When a PbS2(100) slab (I4/mcm) (12.1 Å thin film) is calculated with DFT (PBEsol), the calculated electronic band gap is 0.32 eV.

We ran DFT (PBEsol) on the (10-10) surface of MgZnSe2 (P63mc) (3.5 Å film) and found that its calculated electronic band gap is 2.49 eV.